First-principles data

Task: estimate the G0W0@r²SCAN result for CsLiGa2S2Cl4 (#1).
Answer: calculated difference between the direct and fundamental G0W0 band gaps without excitonic effects 0.09 eV

Task: estimate the G0W0@r²SCAN result for BaTiO3 (#38).
Answer: calculated difference between the direct and fundamental G0W0 band gaps without excitonic effects 0.46 eV